First-principles data

A (11-20) slab of RuAuF6 [No. 148] (terminated by F over F, F and AuRu) was studied in r²SCAN, where its moment within spheres of topmost atoms (Ru) equals 1.55 μB.